Simulation summary

- InGaZnO4 (space group P2/m), Co incorporated on the Ga sublattice, Ga and Zn ordered in rows, charge 0, spin 2, about Cs symmetry, nucleus: O with 1 Co at 1.91 Å, 2 Zn at 1.98 Å and 1 Ga at 2.10 Å, 1.91 Å from the atom with the most spin: HSE06 hybrid DFT ¹⁷O isotropic hyperfine coupling constant -15.4 MHz, oxygen-17 anisotropic hyperfine constant b, defined by A∥ = a + 2b -4.12 MHz, ¹⁷O quadrupole coupling constant 2.45 MHz, asymmetry of the EFG tensor 0.36, Voronoi spin population of the atom 0.160 electrons, spin-up minus spin-down s occupation in the atom's PAW sphere 0.008 electrons